DFT results

crystal  symmetry  theory  first-neighbor distance r(Ge–I) [angstrom]  first-neighbor distance r(Sr–I) [angstrom]
SrGeI4  C2/m  r2SCAN+rVV10  3.02  3.23